{"compound": "addition reaction MoOCl4 + H2S → Mo(OH)(SH)Cl4 in the gas phase", "method": "transition-state theory with Eckart tunneling on CCSD(T)//ωB97X-D3(BJ)", "remark": "not checked against measurements; may be far slower at low pressure; its basis overbinds saddles with such heavy atoms, so the barrier is probably too low", "log₁₀ of the rate coefficient in cm³ molecule⁻¹ s⁻¹ at 100 °C in the high-pressure limit": -32.3, "log₁₀ of the rate coefficient in cm³ molecule⁻¹ s⁻¹ at 200 °C in the high-pressure limit": -28.4, "log₁₀ of the rate coefficient in cm³ molecule⁻¹ s⁻¹ at 300 °C in the high-pressure limit": -25.7, "log₁₀ of the rate coefficient in cm³ molecule⁻¹ s⁻¹ at 400 °C in the high-pressure limit": -23.9}